DFT results

vapor-phase ligand metathesis of WF6 with TiCl4 giving WClF5 and TiCl3F by transition-state theory with Eckart tunneling on PW6B95-D3(BJ)//ωB97X-D3(BJ) (remark: not checked against measurements) -> log10 of the rate constant in cm³ molecule⁻¹ s⁻¹ (100 °C, high-pressure limit) -22.6, log10 of the rate constant in cm³ molecule⁻¹ s⁻¹ (200 °C, high-pressure limit) -21.0, log10 of the rate constant in cm³ molecule⁻¹ s⁻¹ (300 °C, high-pressure limit) -19.9, log10 of the rate constant in cm³ molecule⁻¹ s⁻¹ (400 °C, high-pressure limit) -19.1
gold [Fm-3m], O diffusing interstitially, at the highest saddle for diffusion in three dimensions, O next to 6 Au by r²SCAN (remark: rough, from a coarse k-mesh) -> relaxation volume 13.6 Å³
cubic SiC (3C, F-43m) with 3.12% of the carbon atoms replaced by arsenic (1.5×10²¹ cm⁻³), periodic array of neutral dopants, at the undoped r2SCAN lattice, no spin-orbit coupling by LAK on r2SCAN geometries (remark: not checked against measurements) -> shift on doping of the lowest level into which the valence band edge splits -0.801 eV, spectral weight of the lowest level into which the valence band edge splits 7 %, shift on doping of the second-lowest level into which the valence band edge splits 0.061 eV, spectral weight of the second-lowest level into which the valence band edge splits 91 %
amorphous phase of In-Ga-Zn-O with 2:1:2 cation stoichiometry, O atom (bonded to 2 Ga and 2 Zn at 1.84 to 2.29 Å), defect-free, quenched sample 4 by HSE06 on r2SCAN geometries (remark: such values missed their lab check; a learned potential made the glass) -> quadrupole coupling C_Q of ¹⁷O 3.26 MHz
a-Si3N4 with an areal density of 4.3 per nm² for NH2 and 4.3 per nm² for NH, reaction [C2H3O2]* + RuCpEt(CO)2 → [C2H3O2]Ru(C5H5)Et(CO)* + CO (RuCpEt(CO)2 = dicarbonyl(cyclopentadienyl)(ethyl)ruthenium) at a full inhibitor layer of acetic acid (bound by AcOH + NH2* → C2H3O2* + NH3; 4.3 per nm²), less one molecule per cell,, 1.16 nm² cell, gas at 10 Pa by transition-state theory on HSE06-D3(BJ)//r2SCAN+rVV10 (remark: not checked against measurements; an unconfirmed saddle; its edge-sharing tetrahedra may be unusually reactive; one patch of a glass that a learned potential made; the slab has a lower form; with estimated vibrations) -> log10 of the net rate per site in s⁻¹, ignoring competing reactions (150 °C) -26.3, log10 of the net rate per site in s⁻¹, ignoring competing reactions (250 °C) -21.8, log10 of the net rate per site in s⁻¹, ignoring competing reactions (350 °C) -18.8
N at the (11-21)[1-100] symmetric tilt grain boundary in hcp Ru, one solute atom per 0.84 nm² by r²SCAN (remark: not checked against measurements; the host has moments that may be an artifact) -> free-surface segregation energy from an interstitial site in bulk Ru (negative if bound) (solute at its most stable site on either fracture surface) -2.71 eV
gaseous Ti(NH2)4, name: tetraamidotitanium by ωB97X-D3(BJ) -> Hirshfeld charge on the Ti atom 0.58 e, Hirshfeld charge on each amido ligand -0.15 e
lone rhodium adatom at an A step on Rh(111) whose edge has tantalum in every second site by r2SCAN+rVV10 (remark: this method missed its lab check on barriers; the slab's magnetism may be an artefact; the added element's arrangement is assumed) -> hopping barrier on the upper terrace 0.213 eV, barrier for descending the step by a hop, from its upper edge 0.597 eV, Ehrlich-Schwoebel barrier by a hop (descent saddle less terrace saddle) -0.221 eV, barrier for descending the step by exchange, from its upper edge 0.434 eV, Ehrlich-Schwoebel barrier by exchange (descent saddle less terrace saddle) -0.384 eV
methylated amorphous SiO2 (a model of SiOCH), with 2.8 Si-CH3 and 1.4 OH per nm², reaction [C2H3O2]* + MoCl5 → Cl* + [C2H3O2]MoCl4 at a full inhibitor layer of acetic acid (bound by AcOH + OH* → C2H3O2* + H2O; 0.7 per nm²), 1.45 nm² cell by r2SCAN+rVV10 (remark: not checked against measurements; one patch of a glass that a learned potential made; the slab may have a lower form) -> reaction energy (from the separated reactants to the adsorbed products) -0.12 eV, reaction energy (from the separated reactants to the separated products) -0.11 eV
the gas-phase dissociative electron attachment e⁻ + CHFBr → CHF + Br⁻ by PBE0-D3(BJ)//ωB97X-D3(BJ) (remark: not checked against measurements) -> thermochemical threshold energy at 0 K -0.15 eV
AlHCl2 adspecies on the Al termination of RuAl(100) by r2SCAN+rVV10//rev-vdW-DF2 (remark: the same calculation in rev-vdW-DF2 missed its lab check on binding energies) -> harmonic free energy of adsorption at 10 Pa (200 °C) -1.38 eV, harmonic free energy of adsorption at 10 Pa (300 °C) -1.11 eV, harmonic free energy of adsorption at 10 Pa (400 °C) -0.84 eV
brookite TiO2 with 1 Al for Ti and 1 Sb for Ti in 8 formula units, lowest arrangement found, stress-free by HSE06 on r2SCAN+rVV10 geometries (remark: the same calculation in r2SCAN+rVV10 missed its lab check; these methods wrongly put other TiO2 phases below rutile; the brookite cell's phonons weren't tested) -> energy relative to the rutile phase 7.6 meV per formula unit
reaction Mo(N(CH3)2)2* → Mo(CH3NCH2)(N(CH3)2)* + H* on Si-terminated hexagonal MoSi2(10-11) by RPBE//rev-vdW-DF2 (remark: the barrier may be too low, as DFT didn't follow the whole path) -> activation barrier from the adsorbed reactant 0.77 eV
cubic boron nitride, Cu_i defect, charge -1, no free-carrier scattering, 1e20 defects/cm³ by HSE06 (partly with r2SCAN force constants) + T-matrix and Boltzmann transport (remark: the same calculation in r2SCAN missed its lab check on dopants that give free carriers; the defect's scattering is probably a little low; from a small supercell, whose images affect the defect strongly) -> lattice thermal conductivity at 300 K (free paths limited by boundaries to 20 nm) 50.5 W/(m K), lattice thermal conductivity at 300 K (free paths limited by boundaries to 100 nm) 105 W/(m K), lattice thermal conductivity at 300 K (free paths limited by boundaries to 1000 nm) 159 W/(m K)
O/TiN(111) (1 ML in bulk-continuation N sites, 1/3 of the O present as OH), surface O atom (bonded to 3 Ti, and to Hf of the adsorbate; level with the adsorbate-free surface's top heavy atom; one of 3 alike) beside the adsorbed product of the step O-H* + HfCl4 → O-HfCl3* + HCl, coverage 1.08 per nm² by r2SCAN on r2SCAN+rVV10 geometries (remark: an idealized termination; the product may have lower forms) -> Bader charge of O (ground state) -1.30 e, Bader charge of O (with the core hole, counting its charge) -0.84 e
monolayer Ga2Se3 in the α-In2Se3 structure, in a form with sixfold metals and the middle anion moved along a lattice vector, on its own relaxed lattice by r2SCAN+rVV10 (remark: not checked against measurements) -> energy relative to the polar form 25.41 meV per 5-atom cell
gas-phase reaction [La(SH)3]2 → 2 La(SH)3 by ωB97M(2)//PBE0-D3(BJ) (remark: not checked against measurements) -> dissociation enthalpy at 298 K 283.7 kJ/mol
w-CoO(0001) with a bridging OH density of 5.7 × 10¹⁴ cm⁻² (Co native oxide model), reaction [C5H7O2]* + Ru(tmm)(CO)3 → [C5H7O2]Ru(tmm)(CO)2* + CO (Ru(tmm)(CO)3 = tricarbonyl(trimethylenemethane)ruthenium) at a full inhibitor layer of acetylacetone (enol) (bound by Hacac + OH* → C5H7O2* + H2O; 2.8 per nm²), 1.40 nm² cell, gas at 10 Pa by transition-state theory on rev-vdW-DF2//r2SCAN+rVV10 (remark: not checked against measurements; from a constrained structure, not a true saddle; other bonds change too; the final products' energy is unknown; this method nearly closes the oxide's gap; with estimated vibrations) -> log10 of the net rate per site in s⁻¹, ignoring competing reactions (150 °C) -51.2, log10 of the net rate per site in s⁻¹, ignoring competing reactions (250 °C) -41.5, log10 of the net rate per site in s⁻¹, ignoring competing reactions (350 °C) -35.0
polar orthorhombic HfO2 (space group 29) with cation-site Y at 6.25% and compensating O vacancies on 1.56% of the O sublattice, stress-free, one quasi-random Hf30Y2O63 cell, uniform polarization reversal with oxygen crossing the cation planes, through Pbcm by r²SCAN (remark: the same calculation in r2SCAN+rVV10 missed its lab check; real films switch at far lower fields) -> intrinsic coercive field from the path's steepest slope (forward) 19.3 MV/cm, intrinsic coercive field from the path's steepest slope (backward) 19.1 MV/cm
model 3 of the SiO2/Si(001) interface, Si atom (bonded to 1 H at 1.45 Å, 2 O at 1.64 to 1.65 Å and 1 Si at 2.30 Å; bonded to the added H; 0.5 Å into the amorphous SiO2 from the interface) at a regular Si-Si bond with added 2 H (charge 0; 0.6 Å into the Si from the interface) in a stack by HSE (remark: one small model of the interface; atoms move off their sites; a lower structure may be missing) -> intrinsic-atomic-orbital (IAO) charge of Si (ground state) 1.17 e
Si(111) terminated with 1 ML H (one per top Si atom) and loaded with 5.2 HCl/nm², 1.15 nm² cell by r2SCAN+rVV10 (remark: a rebuilt layer, which a real surface needn't reach) -> mean Bader charge (added Cl bonded to 1 Si) -0.77 e, mean Cl-Si bond length (added Cl bonded to 1 Si) 2.058 Å
splitting of chemisorbed CH3CHC into adsorbed CH2CHC and a hydrogen adatom on Al-terminated Al3Ti(110) by RPBE//rev-vdW-DF2 (remark: not checked against measurements) -> reaction energy (each species adsorbed separately) 0.47 eV
HfSiO4 [I41/amd], P on Si's site by r²SCAN (remark: this charge state isn't settled) -> Bader charge of the P atom (defect charge -3) 0.98 e
bare α-Al2O3 (0001) substrate, N atom (bonded to 2 C, and to Al of the surface) of intact adsorbed pyridine, coverage 0.73 per nm² by HSE06 ΔSCF on r2SCAN+rVV10 geometries (remark: less sure, as electrons probably drifted into a level that the hole pulls down) -> core-level N 1s binding energy (from the vacuum level of the adsorbate-free surface, calibrated to one measured line) 406.04 eV